Relaxed structures from a DFT study of these cases:
- tricarbonyl(trimethylenemethane)ruthenium adsorbed on a full inhibitor layer of aniline (bound by aniline → aniline*; 3.3 per nm²) on amorphous HfO2 with 6.7 F per nm²
- the reaction Ru(tmm)(CO)3 → Ru(tmm)(CO)2* + CO (Ru(tmm)(CO)3 = tricarbonyl(trimethylenemethane)ruthenium) at a full inhibitor layer of aniline (bound by aniline → aniline*; 3.3 per nm²) on amorphous HfO2 with 6.7 F per nm²
- tricarbonyl(trimethylenemethane)ruthenium adsorbed on a full inhibitor layer of aniline (bound by aniline → aniline*; 3.3 per nm²), less one molecule per cell, on amorphous HfO2 with 6.7 F per nm²
- the reaction Ru(tmm)(CO)3 → Ru(tmm)(CO)2* + CO (Ru(tmm)(CO)3 = tricarbonyl(trimethylenemethane)ruthenium) at a full inhibitor layer of aniline (bound by aniline → aniline*; 3.3 per nm²), less one molecule per cell, on amorphous HfO2 with 6.7 F per nm²

They can include metastable forms and reference structures, such as a clean host or a free molecule. Learned potentials proposed many of the starting structures, and made any amorphous part.

A slab (C25F8H33Hf28N3O58Ru), relaxed in r2SCAN+rVV10 with the first 49 atoms held:
156
Lattice="11.0452 0 0 -0.3012 10.8186 0 0 0 32.5" pbc="T T F"
H 3.936 6.808 6
O 4.147 7.473 6.655
H 0.503 1.544 7.021
H 2.618 3.776 7.005
O 1.034 0.885 7.479
O 1.971 3.436 7.627
H 6.892 8.544 7.691
O 1.544 9.102 7.869
O 9.528 8.735 8.066
Hf 3.057 7.979 8.209
H 4.377 10.627 8.22
O 2.018 6.307 8.3
O 4.565 9.685 8.312
O 6.901 8.257 8.61
Hf -0.088 9.996 8.559
O 10.165 4.413 8.75
Hf 2.333 1.742 8.914
O 4.261 1.958 8.916
Hf 1.026 4.792 8.981
H 6.879 6.044 8.958
O 9.872 0.572 9.287
O 6.962 5.309 9.578
O 7.571 2.533 9.751
Hf 8.725 8.243 9.782
O 1.72 0.124 9.932
Hf 5.617 9.168 10.042
O 1.548 3.061 10.13
Hf 8.717 4.309 10.109
O 3.958 7.954 10.117
Hf 5.618 2.347 10.356
O 9.403 6.454 10.389
O 10.53 9.066 10.431
O 5.564 0.263 10.567
Hf 8.797 1.012 10.78
O 7.66 9.826 10.836
O 0.983 5.385 10.872
O 5.046 4.194 10.951
O 6.887 7.56 10.973
O 9.74 2.813 11.216
Hf 6.206 5.764 11.69
O 1.466 8.172 11.661
Hf 0.733 10.249 11.7
Hf -0.152 6.857 11.828
Hf 0.517 3.438 11.92
O 7.726 4.499 11.956
O 4.279 2.079 12.061
O 6.846 1.814 12.203
Hf 3.387 7.977 12.179
O 5.192 9.052 12.168
O 9.956 0.18 12.256
O 0.982 1.499 12.356
O 4.178 6.147 12.362
O 10.303 5.046 12.621
O 2.77 10.189 12.566
Hf 5.167 0.315 12.65
Hf 4.044 3.956 12.821
O 9.398 8.112 12.825
Hf 7.377 8.726 12.755
O 2.055 4.105 13.193
O 6.84 6.853 13.388
Hf 7.397 3.18 13.608
O 5.792 4.396 13.638
O 6.68 10.458 13.556
O 0.414 9.884 13.727
O 0.402 6.862 13.94
Hf 10.73 1.055 13.99
O -0.048 3.14 14.244
O 2.984 8.12 14.236
O 8.804 1.762 14.306
O 4.388 0.199 14.53
O 3.816 2.784 14.573
Hf 10.309 5.121 14.605
O 8.318 4.734 14.741
Hf 2.225 10.114 14.725
Hf 10.125 8.59 14.771
O 7.878 8.652 14.939
O 1.527 1.184 15.03
O 6.465 1.946 15.096
Hf 1.919 3.274 15.11
Hf 7.825 0.246 15.249
Hf 7.479 6.596 15.229
O 9.544 10.497 15.345
O 3.396 5.3 15.395
Hf 1.934 6.851 15.38
O 9.484 6.799 15.649
O 0.902 5.027 15.81
F 5.507 7.159 15.821
O 0.943 8.598 15.889
Hf 4.68 1.605 15.952
F 5.877 10.736 16.529
F 2.976 10.736 16.634
F 5.272 3.61 16.76
F 2.865 2.656 16.851
Hf 4.612 5.535 16.893
F 6.811 5.549 16.917
F 3.062 7.087 17.145
N 8.33 1.047 17.459
H 8.151 3.694 17.528
H 7.445 1.44 17.765
C 9.384 1.95 17.793
C 9.131 3.32 17.808
H 8.433 0.184 17.989
H 10.843 0.395 18.055
C 10.641 1.458 18.117
H 1.475 9.163 18.073
C 10.143 4.194 18.186
H 9.954 5.263 18.177
H 5.893 7.779 18.239
O 8.862 8.832 18.325
H 3.735 0.964 18.397
N 4.549 1.572 18.398
C 0.589 2.342 18.516
F 3.721 4.842 18.484
H 4.249 2.529 18.575
C 0.35 3.709 18.553
H 0.876 6.833 18.686
N 5.298 7.068 18.657
H 1.565 1.96 18.778
H 1.155 4.384 18.817
H 7.869 6.395 18.928
H 4.407 7.495 18.895
C 1.676 9.335 19.124
H 4.72 9.89 19.052
C 9.65 8.842 19.164
C 5.541 1.13 19.309
H 2.141 10.279 19.385
C 5.39 10.583 19.55
H 6.274 3.111 19.727
C 1.09 7.071 19.72
C 7.261 6.131 19.783
C 5.902 6.441 19.79
C 6.396 2.047 19.914
C 1.886 8.226 20.002
H 1.117 6.234 20.409
C 6.391 10.138 20.402
Ru -0.035 8.852 20.495
H 6.498 9.077 20.602
C 7.406 1.591 20.754
H 8.878 5.216 20.84
C 7.821 5.46 20.861
C 5.112 6.073 20.875
H 4.051 6.294 20.859
C 7.555 0.232 21.004
C -0.285 10.636 21.145
H 8.078 2.307 21.213
C 2.002 8.559 21.389
O 10.966 0.882 21.554
H 2.502 9.481 21.664
H 8.029 10.7 21.674
C 10.039 7.995 21.908
C 7.038 5.1 21.952
C 5.683 5.407 21.951
H 2.045 7.758 22.118
H 7.481 4.586 22.796
H 5.061 5.125 22.792
O 9.513 7.491 22.79

A slab (C25F8H33Hf28N3O58Ru), relaxed in r2SCAN+rVV10 with the first 49 atoms held:
156
Lattice="11.0452 0 0 -0.3012 10.8186 0 0 0 32.5" pbc="T T F"
H 3.936 6.808 6
O 4.147 7.473 6.655
H 0.503 1.544 7.021
H 2.618 3.776 7.005
O 1.034 0.885 7.479
O 1.971 3.436 7.627
H 6.892 8.544 7.691
O 1.544 9.102 7.869
O 9.528 8.735 8.066
Hf 3.057 7.979 8.209
H 4.377 10.627 8.22
O 2.018 6.307 8.3
O 4.565 9.685 8.312
O 6.901 8.257 8.61
Hf -0.088 9.996 8.559
O 10.165 4.413 8.75
Hf 2.333 1.742 8.914
O 4.261 1.958 8.916
Hf 1.026 4.792 8.981
H 6.879 6.044 8.958
O 9.872 0.572 9.287
O 6.962 5.309 9.578
O 7.571 2.533 9.751
Hf 8.725 8.243 9.782
O 1.72 0.124 9.932
Hf 5.617 9.168 10.042
O 1.548 3.061 10.13
Hf 8.717 4.309 10.109
O 3.958 7.954 10.117
Hf 5.618 2.347 10.356
O 9.403 6.454 10.389
O 10.53 9.066 10.431
O 5.564 0.263 10.567
Hf 8.797 1.012 10.78
O 7.66 9.826 10.836
O 0.983 5.385 10.872
O 5.046 4.194 10.951
O 6.887 7.56 10.973
O 9.74 2.813 11.216
Hf 6.206 5.764 11.69
O 1.466 8.172 11.661
Hf 0.733 10.249 11.7
Hf -0.152 6.857 11.828
Hf 0.517 3.438 11.92
O 7.726 4.499 11.956
O 4.279 2.079 12.061
O 6.846 1.814 12.203
Hf 3.387 7.977 12.179
O 5.192 9.052 12.168
O 9.958 0.181 12.256
O 0.986 1.499 12.355
O 4.181 6.148 12.367
O 10.298 5.042 12.615
O 2.78 10.189 12.569
Hf 5.155 0.309 12.652
Hf 4.041 3.953 12.821
O 9.402 8.122 12.804
Hf 7.376 8.731 12.752
O 2.055 4.106 13.195
O 6.868 6.846 13.376
Hf 7.393 3.184 13.603
O 5.787 4.393 13.64
O 6.672 10.464 13.562
O 0.423 9.891 13.723
O 0.398 6.859 13.925
Hf 10.737 1.059 13.988
O -0.046 3.139 14.24
O 2.976 8.119 14.241
O 8.804 1.77 14.298
O 4.392 0.214 14.544
O 3.812 2.791 14.592
Hf 10.299 5.116 14.599
O 8.308 4.735 14.74
Hf 10.126 8.595 14.745
Hf 2.226 10.118 14.738
O 7.88 8.659 14.92
O 1.529 1.185 15.035
O 6.476 1.962 15.142
Hf 1.916 3.286 15.122
Hf 7.83 0.264 15.246
Hf 7.484 6.596 15.226
O 9.547 10.497 15.332
O 3.363 5.292 15.426
Hf 1.904 6.856 15.38
O 9.486 6.806 15.617
F 5.477 7.137 15.689
O 0.88 5.027 15.808
O 0.923 8.602 15.878
Hf 4.68 1.619 15.97
F 5.902 10.713 16.547
F 2.984 10.712 16.645
F 5.183 3.638 16.793
F 2.806 2.66 16.889
F 6.762 5.547 16.893
Hf 4.609 5.607 16.886
H 7.911 3.467 17.206
F 3.012 7.086 17.15
H 7.304 8.818 17.3
N 8.497 0.912 17.483
C 8.903 3.301 17.61
H 5.072 8.313 17.713
C 9.38 2.003 17.767
H 8.875 0.061 17.893
H 9.312 5.381 17.906
H 7.611 1.072 17.961
C 9.691 4.371 18.011
H 9.677 8.674 18.065
C 10.665 1.777 18.244
C 7.574 8.238 18.177
H -0.002 0.761 18.319
N 5.261 7.52 18.322
N 4.579 1.517 18.397
H 3.956 0.718 18.491
H 4.038 2.369 18.529
C -0.088 4.151 18.547
C 0.402 2.857 18.643
C 8.89 8.168 18.619
F 3.963 5.066 18.652
H 0.531 4.987 18.849
C 6.572 7.548 18.855
H 1.403 2.686 19.019
H 4.546 7.482 19.041
H 1.05 8.947 19.014
C 5.678 1.452 19.295
H 5.925 3.582 19.359
H 1.798 7.31 19.375
H 5.368 10.128 19.396
C 1.703 8.355 19.645
C 6.156 0.217 19.731
C 6.303 2.628 19.708
C 9.207 7.426 19.75
C 6.885 6.807 19.993
H 10.234 7.361 20.085
H 2.197 0.142 20.16
C 2.814 8.998 20.271
C 8.2 6.757 20.437
C 7.405 2.559 20.549
H 6.105 6.255 20.506
C 7.259 0.159 20.574
C 2.57 10.332 20.731
H 7.902 3.474 20.848
H 7.334 10.014 20.897
C 7.887 1.331 20.986
H 3.661 7.114 20.955
C 3.566 8.173 21.172
H 3.639 0.023 21.301
H 8.445 6.176 21.318
H 8.751 1.284 21.634
H 4.365 8.62 21.752
Ru 1.512 8.715 21.864
C -0.218 9.52 21.902
O 9.794 10.011 21.93
C 0.912 6.952 22.307
O 0.544 5.89 22.521
C 2.021 9.263 23.628
O 2.356 9.596 24.669

A slab (C25F8H33Hf28N3O58Ru), relaxed in r2SCAN+rVV10 with the first 49 atoms held:
156
Lattice="11.0452 0 0 -0.3012 10.8186 0 0 0 32.5" pbc="T T F"
H 3.936 6.808 6
O 4.147 7.473 6.655
H 0.503 1.544 7.021
H 2.618 3.776 7.005
O 1.034 0.885 7.479
O 1.971 3.436 7.627
H 6.892 8.544 7.691
O 1.544 9.102 7.869
O 9.528 8.735 8.066
Hf 3.057 7.979 8.209
H 4.377 10.627 8.22
O 2.018 6.307 8.3
O 4.565 9.685 8.312
O 6.901 8.257 8.61
Hf -0.088 9.996 8.559
O 10.165 4.413 8.75
Hf 2.333 1.742 8.914
O 4.261 1.958 8.916
Hf 1.026 4.792 8.981
H 6.879 6.044 8.958
O 9.872 0.572 9.287
O 6.962 5.309 9.578
O 7.571 2.533 9.751
Hf 8.725 8.243 9.782
O 1.72 0.124 9.932
Hf 5.617 9.168 10.042
O 1.548 3.061 10.13
Hf 8.717 4.309 10.109
O 3.958 7.954 10.117
Hf 5.618 2.347 10.356
O 9.403 6.454 10.389
O 10.53 9.066 10.431
O 5.564 0.263 10.567
Hf 8.797 1.012 10.78
O 7.66 9.826 10.836
O 0.983 5.385 10.872
O 5.046 4.194 10.951
O 6.887 7.56 10.973
O 9.74 2.813 11.216
Hf 6.206 5.764 11.69
O 1.466 8.172 11.661
Hf 0.733 10.249 11.7
Hf -0.152 6.857 11.828
Hf 0.517 3.438 11.92
O 7.726 4.499 11.956
O 4.279 2.079 12.061
O 6.846 1.814 12.203
Hf 3.387 7.977 12.179
O 5.192 9.052 12.168
O 9.957 0.18 12.256
O 0.983 1.499 12.357
O 4.177 6.147 12.363
Hf 5.165 0.314 12.65
O 10.302 5.046 12.621
O 2.772 10.189 12.565
Hf 4.044 3.956 12.821
O 9.398 8.112 12.824
Hf 7.377 8.725 12.755
O 2.054 4.105 13.192
O 6.839 6.853 13.388
Hf 7.398 3.181 13.607
O 5.792 4.396 13.638
O 6.678 10.457 13.558
O 0.415 9.884 13.727
O 0.402 6.862 13.939
Hf 10.73 1.055 13.99
O -0.048 3.14 14.244
O 2.984 8.122 14.237
O 8.804 1.763 14.306
O 4.386 0.204 14.53
O 3.816 2.786 14.574
Hf 10.31 5.121 14.605
O 8.318 4.734 14.741
Hf 2.226 10.114 14.727
Hf 10.124 8.59 14.77
O 7.878 8.65 14.94
O 1.526 1.184 15.032
O 6.468 1.949 15.1
Hf 1.919 3.274 15.109
Hf 7.823 0.25 15.249
Hf 7.479 6.596 15.231
O 9.543 10.496 15.342
O 3.397 5.303 15.395
Hf 1.933 6.852 15.38
O 9.484 6.798 15.649
O 0.902 5.027 15.81
F 5.507 7.16 15.823
O 0.942 8.598 15.889
Hf 4.682 1.607 15.955
F 5.87 10.741 16.527
F 2.978 10.732 16.636
F 5.27 3.613 16.759
F 2.863 2.653 16.851
Hf 4.61 5.537 16.894
F 6.813 5.551 16.919
F 3.059 7.088 17.145
N 8.356 0.981 17.475
H 8.113 3.624 17.488
H 7.468 1.314 17.841
C 9.385 1.915 17.801
C 9.098 3.279 17.786
H 8.529 0.099 17.952
H 10.878 0.401 18.108
C 10.651 1.462 18.144
H 9.872 5.249 18.119
H 1.456 9.158 18.073
C 10.086 4.184 18.153
H 5.886 7.78 18.242
O 8.905 8.796 18.34
H 3.727 0.98 18.398
N 4.547 1.581 18.399
C 0.575 2.377 18.53
C 0.302 3.738 18.538
F 3.715 4.842 18.482
H 4.255 2.541 18.576
H 0.896 6.826 18.724
N 5.294 7.067 18.661
H 1.56 2.027 18.807
H 1.089 4.436 18.793
H 7.87 6.422 18.928
H 4.402 7.492 18.9
H 4.702 9.895 19.04
C 1.675 9.344 19.12
C 9.68 8.817 19.191
C 5.537 1.129 19.306
H 2.13 10.298 19.361
C 5.378 10.58 19.541
H 6.286 3.103 19.732
C 7.265 6.146 19.782
C 5.904 6.44 19.79
C 1.128 7.079 19.751
C 6.401 2.038 19.914
C 1.913 8.248 20.005
H 1.179 6.252 20.449
C 6.376 10.124 20.389
Ru -0.007 8.853 20.522
H 6.476 9.061 20.585
C 7.409 1.57 20.75
H 8.895 5.251 20.837
C 7.836 5.48 20.859
C 5.117 6.056 20.873
H 4.053 6.262 20.858
C 7.549 0.208 20.993
H 8.088 2.279 21.21
C -0.275 10.639 21.163
C 2.049 8.598 21.387
O 10.967 0.885 21.567
H 2.539 9.53 21.642
H 8.021 10.668 21.66
C 7.057 5.106 21.947
C 5.698 5.395 21.948
C 10.082 7.994 21.944
H 2.115 7.807 22.125
H 7.507 4.597 22.791
H 5.08 5.101 22.788
O 9.557 7.49 22.826

A slab (C25F8H33Hf28N3O58Ru), relaxed in r2SCAN+rVV10 with the first 49 atoms held:
156
Lattice="11.0452 0 0 -0.3012 10.8186 0 0 0 32.5" pbc="T T F"
H 3.936 6.808 6
O 4.147 7.473 6.655
H 0.503 1.544 7.021
H 2.618 3.776 7.005
O 1.034 0.885 7.479
O 1.971 3.436 7.627
H 6.892 8.544 7.691
O 1.544 9.102 7.869
O 9.528 8.735 8.066
Hf 3.057 7.979 8.209
H 4.377 10.627 8.22
O 2.018 6.307 8.3
O 4.565 9.685 8.312
O 6.901 8.257 8.61
Hf -0.088 9.996 8.559
O 10.165 4.413 8.75
Hf 2.333 1.742 8.914
O 4.261 1.958 8.916
Hf 1.026 4.792 8.981
H 6.879 6.044 8.958
O 9.872 0.572 9.287
O 6.962 5.309 9.578
O 7.571 2.533 9.751
Hf 8.725 8.243 9.782
O 1.72 0.124 9.932
Hf 5.617 9.168 10.042
O 1.548 3.061 10.13
Hf 8.717 4.309 10.109
O 3.958 7.954 10.117
Hf 5.618 2.347 10.356
O 9.403 6.454 10.389
O 10.53 9.066 10.431
O 5.564 0.263 10.567
Hf 8.797 1.012 10.78
O 7.66 9.826 10.836
O 0.983 5.385 10.872
O 5.046 4.194 10.951
O 6.887 7.56 10.973
O 9.74 2.813 11.216
Hf 6.206 5.764 11.69
O 1.466 8.172 11.661
Hf 0.733 10.249 11.7
Hf -0.152 6.857 11.828
Hf 0.517 3.438 11.92
O 7.726 4.499 11.956
O 4.279 2.079 12.061
O 6.846 1.814 12.203
Hf 3.387 7.977 12.179
O 5.192 9.052 12.168
O 9.955 0.181 12.258
O 0.984 1.498 12.356
O 4.178 6.148 12.363
O 10.299 5.044 12.615
O 2.772 10.183 12.566
Hf 5.158 0.313 12.65
Hf 4.04 3.955 12.818
O 9.405 8.116 12.812
Hf 7.375 8.727 12.755
O 2.053 4.107 13.195
O 6.855 6.848 13.391
Hf 7.39 3.189 13.605
O 5.787 4.398 13.633
O 6.668 10.462 13.557
O 0.415 9.89 13.727
O 0.41 6.861 13.932
Hf 10.732 1.057 13.99
O -0.049 3.137 14.237
O 8.8 1.769 14.297
O 2.991 8.116 14.25
O 4.377 0.214 14.53
O 3.81 2.79 14.578
Hf 10.308 5.117 14.595
O 8.316 4.736 14.739
Hf 2.223 10.11 14.731
Hf 10.125 8.593 14.754
O 7.884 8.659 14.911
O 1.526 1.185 15.036
O 6.461 1.966 15.114
Hf 1.916 3.269 15.111
Hf 7.825 0.267 15.236
Hf 7.49 6.602 15.239
O 9.538 10.501 15.341
O 3.406 5.307 15.425
Hf 1.918 6.852 15.392
O 9.493 6.799 15.619
O 0.907 5.027 15.79
F 5.478 7.135 15.772
O 0.949 8.602 15.881
Hf 4.671 1.608 15.965
F 5.843 10.743 16.508
F 2.978 10.721 16.638
F 5.199 3.612 16.794
F 2.857 2.673 16.87
F 6.768 5.485 16.862
Hf 4.626 5.574 16.904
F 2.968 6.954 17.246
H 6.851 9.092 17.328
N 8.274 1.08 17.44
H 8.279 3.727 17.398
H 7.418 1.586 17.649
H 9.335 9.251 17.644
C 9.23 3.3 17.7
C 9.385 1.917 17.756
H 10.187 5.192 18.012
H 4.861 8.177 18.011
C 7.378 8.439 18.012
H 8.26 0.277 18.069
C 10.589 1.346 18.137
C 10.297 4.115 18.053
H 10.706 0.27 18.162
C 8.751 8.531 18.211
N 4.573 1.522 18.425
C 0.463 3.552 18.445
N 5.253 7.347 18.449
H 3.888 0.777 18.514
C 0.601 2.171 18.487
H 4.103 2.413 18.568
H 1.308 4.185 18.68
C 6.64 7.498 18.72
H 1.542 1.726 18.775
F 4.118 4.913 18.753
C 1.527 9.413 18.978
C 9.388 7.703 19.123
O 2.6 9.182 19.241
C 5.659 1.357 19.327
H 4.711 7.134 19.288
H 10.454 7.783 19.274
H 6.106 3.453 19.376
H 5.131 10.048 19.464
C 7.281 6.634 19.604
C 6.403 2.469 19.72
C 6.024 0.086 19.765
C 8.647 6.751 19.815
H 6.706 5.859 20.094
C 7.522 2.298 20.526
H 9.147 6.081 20.504
O 0.782 6.328 20.508
C 1.816 5.822 20.559
C 6.844 10.744 20.568
H 8.112 3.162 20.808
C 7.903 1.03 20.946
H 7.133 9.749 20.888
C 2.914 3.239 20.992
Ru 3.469 5.037 20.971
O 2.604 2.141 21.156
H 5.394 7.229 21.328
H 8.786 0.901 21.56
H 6.282 4.877 21.724
C 4.466 6.905 21.788
H 3.776 7.699 22.049
C 5.336 4.662 22.204
C 4.499 5.738 22.613
H 5.3 3.733 22.759
C 3.2 5.316 23.072
H 2.471 6.076 23.327
H 3.126 4.395 23.636

A slab (C24F8H33Hf28N3O57Ru), relaxed in r2SCAN+rVV10 with the first 49 atoms held:
154
Lattice="11.0452 0 0 -0.3012 10.8186 0 0 0 32.5" pbc="T T F"
H 3.936 6.808 6
O 4.147 7.473 6.655
H 0.503 1.544 7.021
H 2.618 3.776 7.005
O 1.034 0.885 7.479
O 1.971 3.436 7.627
H 6.892 8.544 7.691
O 1.544 9.102 7.869
O 9.528 8.735 8.066
Hf 3.057 7.979 8.209
H 4.377 10.627 8.22
O 2.018 6.307 8.3
O 4.565 9.685 8.312
O 6.901 8.257 8.61
Hf -0.088 9.996 8.559
O 10.165 4.413 8.75
Hf 2.333 1.742 8.914
O 4.261 1.958 8.916
Hf 1.026 4.792 8.981
H 6.879 6.044 8.958
O 9.872 0.572 9.287
O 6.962 5.309 9.578
O 7.571 2.533 9.751
Hf 8.725 8.243 9.782
O 1.72 0.124 9.932
Hf 5.617 9.168 10.042
O 1.548 3.061 10.13
Hf 8.717 4.309 10.109
O 3.958 7.954 10.117
Hf 5.618 2.347 10.356
O 9.403 6.454 10.389
O 10.53 9.066 10.431
O 5.564 0.263 10.567
Hf 8.797 1.012 10.78
O 7.66 9.826 10.836
O 0.983 5.385 10.872
O 5.046 4.194 10.951
O 6.887 7.56 10.973
O 9.74 2.813 11.216
Hf 6.206 5.764 11.69
O 1.466 8.172 11.661
Hf 0.733 10.249 11.7
Hf -0.152 6.857 11.828
Hf 0.517 3.438 11.92
O 7.726 4.499 11.956
O 4.279 2.079 12.061
O 6.846 1.814 12.203
Hf 3.387 7.977 12.179
O 5.192 9.052 12.168
O 9.956 0.182 12.258
O 0.985 1.498 12.356
O 4.179 6.148 12.363
O 10.299 5.044 12.614
O 2.773 10.182 12.566
Hf 5.155 0.312 12.65
Hf 4.04 3.954 12.818
O 9.405 8.116 12.809
Hf 7.375 8.727 12.755
O 2.054 4.109 13.194
O 6.854 6.847 13.391
Hf 7.389 3.188 13.605
O 5.786 4.399 13.634
O 6.667 10.462 13.557
O 0.415 9.892 13.727
O 0.411 6.861 13.933
Hf 10.733 1.058 13.99
O -0.048 3.138 14.237
O 8.801 1.772 14.298
O 2.989 8.114 14.252
O 4.375 0.213 14.53
O 3.81 2.79 14.579
Hf 10.309 5.118 14.594
O 8.317 4.735 14.739
Hf 2.22 10.11 14.737
Hf 10.125 8.593 14.751
O 7.885 8.658 14.907
O 1.526 1.186 15.037
O 6.46 1.966 15.114
Hf 1.917 3.273 15.111
Hf 7.823 0.271 15.234
Hf 7.491 6.601 15.238
O 9.536 10.503 15.339
O 3.402 5.303 15.431
Hf 1.917 6.857 15.399
O 9.493 6.799 15.617
O 0.905 5.03 15.793
F 5.48 7.132 15.776
O 0.942 8.604 15.879
Hf 4.667 1.606 15.965
F 5.841 10.746 16.509
F 2.98 10.722 16.639
F 5.2 3.607 16.798
F 2.851 2.676 16.871
F 6.771 5.479 16.861
Hf 4.628 5.569 16.904
F 2.99 6.968 17.245
H 6.843 9.074 17.297
N 8.273 1.069 17.448
H 8.276 3.715 17.401
H 9.321 9.274 17.573
H 7.416 1.573 17.66
C 9.226 3.29 17.708
C 9.383 1.907 17.768
H 10.181 5.185 18.011
H 4.874 8.15 18.028
C 7.387 8.439 17.985
H 8.259 0.262 18.071
C 10.292 4.107 18.059
H 10.704 0.264 18.178
C 10.587 1.34 18.153
C 8.761 8.556 18.166
N 4.553 1.525 18.424
H 3.851 0.793 18.501
C 0.598 2.168 18.501
C 0.458 3.548 18.453
N 5.283 7.328 18.464
H 4.102 2.425 18.566
H 1.302 4.183 18.686
C 6.671 7.499 18.717
H 1.54 1.725 18.791
F 4.11 4.908 18.752
C 9.425 7.756 19.083
H 10.494 7.849 19.217
C 5.631 1.334 19.328
H 4.754 7.102 19.308
H 6.111 3.423 19.399
H 5.069 10.029 19.443
C 7.338 6.663 19.608
C 6.392 2.431 19.734
C 5.975 0.055 19.756
C 8.704 6.807 19.802
H 6.784 5.888 20.121
C 7.504 2.236 20.543
H 9.221 6.156 20.497
O 0.78 6.317 20.517
C 1.819 5.82 20.566
C 6.789 10.687 20.562
H 8.106 3.087 20.837
H 7.061 9.685 20.875
C 7.863 0.957 20.954
C 2.911 3.243 21.006
Ru 3.476 5.037 20.972
O 2.596 2.149 21.182
H 5.418 7.221 21.328
H 8.74 0.809 21.571
H 6.291 4.864 21.704
C 4.488 6.9 21.787
H 3.804 7.697 22.055
C 5.349 4.652 22.191
C 4.519 5.731 22.609
H 5.314 3.721 22.744
C 3.221 5.315 23.075
H 2.496 6.078 23.335
H 3.146 4.393 23.64
